DFT results

* orthorhombic Hf2ZrMoSi4 (hafnium zirconium molybdenum silicide) in Pmmm: PET-OMAD-S (machine-learned potential) (remark: without LO-TO splitting) ω_max(Γ) 379 1/cm
* tetragonal aluminum niobate in P-4m2, P = 20 GPa: PET-OMAD-S (machine-learned potential) (remark: without LO-TO splitting) ω_max(Γ) 796 1/cm
* BiPTe2 in P3m1: MACE-MPA-0+D3(BJ) (machine-learned potential) (remark: without LO-TO splitting) ω_max(Γ) 228 1/cm
* trigonal Al2NP in P3m1, +1% biaxial strain parallel to (0001): SevenNet-l3i5 (machine-learned potential) (remark: without LO-TO splitting) ω_max(Γ) 619 1/cm